Calculated properties

- bare W(110) surface, surface W atom (bonded to 10 W, and to Ru of the adsorbate; level with the adsorbate-free surface's top heavy atom; one of 4 alike) beside the adsorbed product of the step RuCp2 → Ru(C5H5)* + C5H5*, adsorbed at an areal density of 0.88/nm²: r²SCAN+rVV10 (remark: the product may have lower forms) shortest W–W bond length 2.72 angstrom, longest W–W bond length 3.25 angstrom, distance from surface W to the bonded Ru atom of the adsorbate 2.44 angstrom
- Si(100)-2×1 surface with one OH and one H per dimer and all OH groups aligned on one side of the row, reaction O-H* + AlCl3 → O-AlCl2* + HCl (first ligand exchange), in-plane supercell area of 1.18 nm²: HSE06-D3(BJ)//r²SCAN+rVV10 (remark: not checked against measurements) E(pre-reaction complex) − E(surface) − E(gas-phase reactant) -2.06 eV, reaction energy from separated reactants to separated products -1.14 eV, reaction energy from isolated reactants to adsorbed products (before desorption) -1.65 eV, energy cost of releasing the product molecule from the surface into the gas phase 0.51 eV
- rutile TiO2 with 1 Dy for Ti and 1 interstitial H in 8 formula units, lowest arrangement found, stress-free, space group P1, the ideal rutile cell's axes a ≤ b, single domain at 0 K and fixed strain: LDA (remark: the same calculation in r2SCAN+rVV10 missed its lab check; undoped rutile TiO2 comes out much too soft) dielectric constant along c between fields of ±1 MV/cm 74.0, induced polarization at 1 MV/cm in the stiffer direction along the c axis 6.35 μC/cm2, charged energy density at 1 MV/cm along c, in the less polarisable sense 3.14 J/cm³, P(1 MV/cm) − P(0) along c in the softer sense 6.58 μC/cm2, volumetric energy density stored on charging to 1 MV/cm along c with the softer bias polarity 3.30 J/cm³
- model 2 of the SiO2/Si(001) interface, Si atom (bonded to 2 O at 1.61 to 1.63 Å and 2 Si at 2.40 to 2.45 Å; 1.7 Å from the defect's centre; 1.3 Å into the Si from the interface) at a regular Si-Si bond with added S (charge 0; 1.6 Å into the Si from the interface) in a stack: HSE06 ΔSCF (remark: atoms' shifts narrowly missed their lab check; one small model of the interface; the passivant doesn't stay bonded at the defect; the named bond stays whole, and another breaks; the frozen core made Si's shifts 12% too large in test molecules) Si 2p BE shift vs. the same atom without the defect -0.02 eV
- the gas-phase dissociative electron attachment e⁻ + SbO(OH)2 → Sb(OH)2 + O⁻: r²SCAN-D4//ωB97X-D3(BJ) (remark: not checked against measurements) thermochemical threshold Eth(0 K) 1.93 eV
- a-SiN:H with 20 at.% H (Si44N62H26 model), one N2 molecule, most favorable site in one cell, center to nearest glass atom 3.15 Å before insertion, shortest contact after insertion 2.59 Å for N–H, no thermal motion: r²SCAN+rVV10 (remark: the glass is a bond-switching model; for the intact gas, which may also react with the glass) net charge of the molecule from Bader analysis -0.02 e, guest molecule bond length 1.112 angstrom, largest single-atom displacement of the glass network 0.08 angstrom, ΔE_strain of the amorphous host 0.00 eV
- amorphous Si3N4 with 4.3 NH2 and 4.3 NH per nm², carrying the product of Mo(C6H6)2 → Mo(C6H6)* + C6H6, reaction Mo(C6H6)* + H2 → Mo(H2)* + C6H6 (with the co-reactant's H-H bond parted), A = 1.16 nm² per cell: r²SCAN+rVV10 (remark: not checked against measurements; a higher saddle may lie on the way; a lower path may exist; a structure isn't fully relaxed; its edge-sharing tetrahedra may be unusually reactive; its electronic state is in doubt; one patch of a glass that a learned potential made; the precursor's own reaction is doubtful; the products lie above the transition state; the saddle may be that of another motion; the slab has a lower form) apparent activation energy relative to the separated reactants 1.83 eV
- unsupported 5-cation-layer ZrO2 (-111) slab cleaved from the monoclinic P21/c phase, with 1 adsorbed HCl per face in a 44 Å² surface unit cell: r²SCAN+rVV10 (remark: not checked against measurements) mean cation–OH bond distance for 2-fold coordinated OH at the surface 2.17 angstrom, mean Bader charge qB of surface OH species shared by 2 metal centres -0.69 e
- Mg-doped antipolar orthorhombic Pbca HfO2 with 3.12% Mg on the cation sites and 1.56% charge-compensating O vacancies on the O sites, lattice-matched to the polar phase's (111) plane under -1% biaxial strain, own minimum-energy orientation, cation disorder from a single Hf31MgO63 SQS: HSE06 on r²SCAN+rVV10 geometries (remark: not checked against measurements) calculated E_gap (counting any defect levels) 5.50 eV
- gas-phase DI channel e⁻ + TiOI2 → 2e⁻ + TiOI⁺ + I: B2GP-PLYP-D3(BJ)//ωB97X-D3(BJ) (remark: not checked against measurements; includes a large, rough spin-orbit shift) thermochemical threshold Eth(0 K) 10.93 eV
- gaseous CrO2HEt⁺, doublet, rearranged, cation of: ethylhydridodioxochromium: ωB97X-D3(BJ) d_min(Cr–O) 1.508 angstrom, d_min(Cr–C) 1.957 angstrom
- a-InGaO (In:Ga = 1:1), O atom (neighbours Ga at 1.85 Å (which has 5 O), In at 2.09 Å (5 O), In at 2.18 Å (6 O); 3.73 Å from the defect) at an O vacancy (charge +1; the missing O was bonded to 3 In; nearest metals In at 2.0 Å, In at 2.1 Å, In at 2.5 Å, Ga at 3.4 Å and In at 3.4 Å): LAK on r²SCAN geometries (remark: not checked against measurements; a learned potential made the glass; this form is never the stable one in HSE06) isotropic component of the ¹⁷O hyperfine tensor -35.2 MHz, principal value of A(¹⁷O) with the smallest magnitude -26.8 MHz, intermediate-magnitude ¹⁷O A-tensor principal component -26.8 MHz, largest-magnitude principal value of the ¹⁷O hyperfine tensor -52.1 MHz
- amorphous InGaZnO4 (cooled at 3 K/ps), O atom (neighbours Zn at 1.98 Å (which has 4 O), In at 2.03 Å (4 O), In at 2.13 Å (6 O); 2.42 Å from the defect) at an O vacancy (charge +2; the missing O was bonded to 1 In, 1 Ga and 2 Zn; nearest metals Zn at 2.1 Å, Zn at 2.3 Å, In at 2.5 Å, Zn at 3.0 Å and Ga at 3.1 Å), 1 eV broadening, energy scale calibrated to ZnO's measured peak: r²SCAN with half a core hole (remark: not checked against measurements; a learned potential made the glass; includes a lasting rearrangement of the glass) O K-edge absorption intensity at the top of peak 1 of 2 (as a cross section) 1.09 Mb, O K-edge absorption cross section at the 2nd of 2 peaks 0.65 Mb
- gaseous SiCl2(NMe2)2⁻, doublet, anion of: dichlorobis(dimethylamino)silane: ωB97X-D3(BJ) (remark: the ion is at best metastable) Hirshfeld charge of the silicon atom 0.25 e, Hirshfeld partial charge on each chlorine atom -0.36 e, net Hirshfeld charge of each dimethylamido group -0.27 e, Hirshfeld ρs(Si) 0.55, integrated spin density on each Cl atom (Hirshfeld partitioning) 0.17, spin population on each dimethylamido group from Hirshfeld partitioning 0.06
- surface reaction TiHNF_ads → TiHN_ads + F_ads on TiN(100), N/Ti termination: harmonic transition-state theory on r²SCAN+rVV10//rev-vdW-DF2 (remark: the same calculation in rev-vdW-DF2 missed its lab check on barriers) log10 kf(200 °C) in s⁻¹ -8.7, log10 kf(300 °C) in s⁻¹ -4.9, log10 kf(400 °C) in s⁻¹ -2.2, log10 of the backward rate constant in site⁻¹ s⁻¹ at 300 °C and unit coverages 5.7
- amorphous Si2N2O with 1.7 NH2, 3.4 OH and 3.4 NH per nm², reaction N-H* + SiH3Cl → N-SiH3* + HCl, 1.18 nm² cell: rev-vdW-DF2//r²SCAN+rVV10 (remark: not checked against measurements; its edge-sharing tetrahedra may be unusually reactive; one patch of a glass that a learned potential made; the adsorbed by-product has given its proton to another atom; the slab has a lower form) ΔE, separated reactants → adsorbed products -0.52 eV, byproduct desorption energy, E_des 0.92 eV